Computed values

Formula	Space group	System	Theory	Result
Zr4PtGa	P4/mcc	-	PBEsol	density of states within about 0.4 eV of the Fermi level 1.211 states/eV per atom
intermetallic Ti3In	No. 221	point defect Au_{In}, 1-in-8 replacement	rev-vdW-DF2	density of states within about 0.4 eV of the Fermi level 1.328 states/eV per atom
USbS	No. 129	point defect Pu_{U}, 1-in-8 replacement	PBEsol	density of states within about 0.4 eV of the Fermi level 1.772 states/eV per atom; spin polarisation near the Fermi level 78.54 %; net spin moment of the cell 22.47 μB; largest spin moment on one atom 4.779 μB
ZrTi2TaN4 (zirconium titanium tantalum nitride)	No. 10	point defect Pb_{Zr}, 1-in-4 replacement	PBEsol	density of states within about 0.4 eV of the Fermi level 0.406 states/eV per atom
intermetallic Ba3Mg2Al7	No. 166	point defect Hg_{Al} (6-fold site), 1-in-28 replacement	HSE06	density of states within about 0.4 eV of the Fermi level 0.396 states/eV per atom
intermetallic Co7Ni5	No. 25	point defect V_{Co}⁰ (site 5 of 5), cell size N_atoms = 36	PBEsol	density of states within about 0.4 eV of the Fermi level 1.167 states/eV per atom; spin polarisation near the Fermi level -63.16 %; net spin moment of the cell 42.87 μB; largest spin moment on one atom 1.754 μB
ZrTiSn2S8 (zirconium titanium tin sulfide)	No. 10	point defect As_{S} (next to 2 Sn and 1 Zr), 1-in-16 replacement	HSE06+D3(BJ)	density of states within about 0.4 eV of the Fermi level 0.145 states/eV per atom
Ca2NbNi3As4	C222	P substituting for As (site 3 of 3), 1 in 12	r2SCAN+SOC	density of states within about 0.4 eV of the Fermi level 0.463 states/eV per atom
CrSnO2	P63/mmc	neutral Cr interstitial, 32-atom cell	HSE06	density of states within about 0.4 eV of the Fermi level 0.119 states/eV per atom; spin polarisation near the Fermi level 17.86 %; net spin moment of the cell 27.51 μB; largest spin moment on one atom 3.164 μB
intermetallic Fe3Pd2Ni2	No. 2	-	PBEsol	density of states within about 0.4 eV of the Fermi level 0.991 states/eV per atom; spin polarisation near the Fermi level -52.56 %; largest spin moment on one atom 2.795 μB
Hf4NiGe (hafnium nickel germanide)	No. 97	point defect Ge_{Ni}⁰, cell size N_atoms = 24	PBEsol	density of states within about 0.4 eV of the Fermi level 0.934 states/eV per atom
CaCu2P2 (calcium copper phosphide)	No. 139	-	LDA	density of states within about 0.4 eV of the Fermi level 0.302 states/eV per atom
intermetallic CaIrNi	No. 12	-	r²SCAN	density of states within about 0.4 eV of the Fermi level 0.675 states/eV per atom
intermetallic Ca2La2Ir	No. 10	-	v2-sregTM	density of states within about 0.4 eV of the Fermi level 0.956 states/eV per atom
Sr9In3O2	P-3m1	neutral In vacancy (site 1 of 2), 28-atom cell	r2SCAN+SOC	density of states within about 0.4 eV of the Fermi level 0.672 states/eV per atom
Ca2Ga7Ge (calcium gallium germanide)	No. 115	point defect Ga_{i}⁰, cell size N_atoms = 30	mBEEF	density of states within about 0.4 eV of the Fermi level 0.319 states/eV per atom